Simulation summary

- interstitial B at the coincidence interface of tetragonal MoSi2(110) with Ru(0001), A = 1.24 nm² per solute, coincidence lattice of 7:19 surface meshes, azimuthal rotation 4.2°, Ru strained by 1.6% and 1.3%: r2SCAN meta-GGA (remark: not checked against measurements; an idealized interface, with no sites tried inside the Ru; the conductor would break within itself first) free-surface segregation energy from an interstitial site in bulk MoSi2 (negative if bound) (solute on the Ru fracture surface) -2.32 eV